DFT results

According to rev-vdW-DF2, an ordered monolayer of the thiol C6H6S (R-SH → RS* + ½ H2, R = phenyl) on bare Al(111) (3.63 molecules per nm², 1 per cell) has a mean number of adsorbate–substrate bonds of 2 per molecule and an avg. bond length, adsorbate S to substrate Al of 2.46 Å.